DFT-r2SCAN run on Lu2GeO5 (C2/c) finished: me* = 0.43 m0